Computed values

Ca2LaMg5 in I4/mmm, tetragonal; r²SCAN; reflectance (λ = 450 nm) 58 %; reflectance (λ = 550 nm) 69 %; reflectance (λ = 633 nm) 66 %; reflectance (λ = 650 nm) 65 %
MgMn2Te4 in Fd-3m, cubic; r2SCAN+rVV10; d ln μ/d ln V of the magnetic moment μ 0.47; incompressibility K 47.6 GPa
AlCrSnO6 in P42nm, tetragonal; r2SCAN+U; average volume per atom 10 A^3/atom
HfNiIr in Cmcm, orthorhombic; r²SCAN; average volume per atom 15 A^3/atom